With GGA-PBE, we obtain for α-cristobalite SiO2 [P41212] (-1.5% uniaxial strain along [001], other dimensions held) an E(ε) − E(0) of 0.764 meV/atom and a σ (uniaxial, tension positive) of -0.705 GPa. Calculations on AlN [F-43m] (+1.5% uniaxial strain along [111], other dimensions held) with PET-OMat-S (machine-learned potential) yield an E(ε) − E(0) of 3.109 meV/atom and a σ (uniaxial, tension positive) of 6.200 GPa. Calculations on FeGa2Te4 [P-42m] (+2% biaxial strain in the (001) plane) with MACE-MPA-0 (machine-learned potential) yield an E(ε) − E(0) of 3.237 meV/atom and a ⟨σ_∥⟩ (tension positive) of 0.780 GPa. Calculations on Mg2SnSiO6 [R3] (+3% biaxial strain in the (0001) plane, other dimensions held) with rigid-ion Morse (force field) yield an E(ε) − E(0) of 24.74 meV/atom and a ⟨σ_∥⟩ (tension positive) of 11.79 GPa. Calculations on Ga5AlN5P [P3m1] (+0.75% shear strain between [1-100] and [11-20]) with MACE-MPA-0 (machine-learned potential) yield an E(ε) − E(0) of 0.167 meV/atom and a shear stress component of 0.564 GPa. Calculations on Cd4Hg4S7Se [Pm] (+1% biaxial strain in the (001) plane) with Stillinger-Weber (force field) yield an E(ε) − E(0) of 1.802 meV/atom and a ⟨σ_∥⟩ (tension positive) of 1.123 GPa. With GGA-PBE, we obtain for TiPtSi [Pnma] (+1.6% biaxial strain in the (001) plane) an E(ε) − E(0) of 7.637 meV/atom and a ⟨σ_∥⟩ (tension positive) of 4.966 GPa. With GGA-PBEsol, we obtain for ScCoSi [Pnma] (-2.25% uniaxial strain along [100], other dimensions held) an E(ε) − E(0) of 5.781 meV/atom and a σ (uniaxial, tension positive) of -5.854 GPa. With SevenNet-0+D3(BJ) (machine-learned potential), we obtain for 1T-SnSSe (-2.4% biaxial strain in the (0001) plane) an E(ε) − E(0) of 9.869 meV/atom and a ⟨σ_∥⟩ (tension positive) of -2.926 GPa. With MACE-MPA-0 (machine-learned potential), we obtain for Zr3Mo3GaSn [R3] (+1.5% uniaxial strain along [1-100]) an E(ε) − E(0) of 2.105 meV/atom and a σ (uniaxial, tension positive) of 2.455 GPa. With GGA-PBE, we obtain for a freestanding sheet of ordered InTe0.25S0.75 (+1% biaxial strain in its plane) an E(ε) − E(0) of 1.079 meV/atom and an avg. in-plane σ_2D (tension > 0) of 0.314 N/m. With PBE+D3(BJ), we obtain for Pt4SSe4Te3 [P3m1] (+1.5% biaxial strain in the (0001) plane, other dimensions held) an E(ε) − E(0) of 6.782 meV/atom and a ⟨σ_∥⟩ (tension positive) of 3.370 GPa.